HSEsol run on ordered Ta0.75Nb0.25Se2 (R-3m) (remark: doubtful: it includes the strain energy of another functional's geometry) finished: mixing enthalpy with respect to R-3m TaSe2 and R-3m NbSe2 = -1.400 meV per atom